{"formula": "NbNS", "sg": "Pmmn", "xc": "HSE06", "computed smallest direct gap [eV]": 1.07}